Computed values

crystal & space group & case & method & remark & result \\
\hline
hexagonal CrRh₂ & P6₃/mmc & (101̄0) slab, slab thickness = 4.6 Å & GAM & doubtful & E_vac − EF 4.5 eV \\
tetragonal Y₅ScCu₄ & P4/mmm & - & DFT (r2SCAN) & - & average DOS within approximately ±0.4 eV of the Fermi level 0.887 states/eV per atom \\
rhombohedral PtTe & R3̄m & Ca at the Pt position, dopant: Ca, 3.85% & rVV10 & - & average DOS within approximately ±0.4 eV of the Fermi level 0.526 states/eV per atom \\
monoclinic Au₃Ag₄Sn₂ & C2/m & neutral antisite Sn on the Ag sublattice (next to 4 Ag, 4 Au and 4 Sn), relative to the pure elements, supercell of 36 atoms & DFT (r2SCAN) & - & E_form 0.6 eV \\
cubic AgAuSn & F4̄3m & - & SevenNet-l3i5 (machine-learned potential) & - & polycrystalline longitudinal sound velocity 2.593 km/s; transverse elastic wave velocity in the polycrystal 0.427 km/s; ΘD (elastic) 51.02 K \\
VMo8 & I4/mmm & - & SevenNet-0 (machine-learned potential) & - & E_f 0.0 eV per atom \\
tetragonal SrCoNiP₂ & I4̄m2 & neutral antisite Ni on the Co sublattice, 25 atoms/cell & DFT (PBEsol) & - & average DOS within approximately ±0.4 eV of the Fermi level 0.785 states/eV per atom; total magnetization of the cell 0.000 μB; largest single-site spin moment (m_max) 0.000 μB \\
orthorhombic La₅IrGa₂ & Pbam & (1 0 0) slab, slab thickness = 7.9 Å & hybrid DFT (HSE06) & - & average DOS within approximately ±0.2 eV of the Fermi level 0.817 states/eV per atom \\
monoclinic HfZr₂TaS₈ & C2/m & Bi at the S position (site 3 of 4), 1 of 16 replaced & r²SCAN+SOC & - & average DOS within approximately ±0.4 eV of the Fermi level 0.369 states/eV per atom \\
trigonal CsCdTlCl₆ & P312 & (112̄0) slab, slab thickness = 13.6 Å & SCAN+rVV10 & doubtful: it includes the strain energy of another functional's geometry & surface formation energy 0.2 J m⁻² \\
orthorhombic In₂Ga₃As₄Sb & F222 & Zn at the In position, 1 of 6 replaced & PET-OMAD-S (machine-learned potential) & - & substitutional energy 0.0 eV \\
monoclinic HgZn₇SeTe₇ & Pm & neutral vacancy on the Zn sublattice (site 2 of 7), 32 atoms/cell & DFT (r2SCAN) & - & calculated widest gap in the density of states around EF 1.191 eV; calculated HOMO-LUMO energy gap ΔEHL 0.000 eV \\
cubic AsSe (arsenic monoselenide) & Fm3̄m & - & DFT (PBEsol) & - & average DOS within approximately ±0.4 eV of the Fermi level 0.557 states/eV per atom \\
BeO & P63/m & neutral H interstitial, 36-atom cell, Be-rich & MS2 & doubtful: it includes the strain energy of another functional's geometry & E_form 2.5 eV \\
monoclinic Hf₃Zr₂C₃N₂ & Cm & B at the C position (site 3 of 3), 1 of 9 replaced & r²SCAN+rVV10+SOC & - & average DOS within approximately ±0.4 eV of the Fermi level 0.200 states/eV per atom \\
tetragonal Mg₂Cd₂Hg₄TeSe₇ & I4mm & - & DFT (PBEsol) & - & E_f -0.4 eV per atom \\